[r2SCAN+rVV10] NO adsorbed on bare monoclinic HfO2(-111), coverage 0.76 per nm², intact: shortest N_ads–Hf_surf bond distance = 2.46 Å, largest change in d(N–O) from the free to the adsorbed molecule = -0.004 Å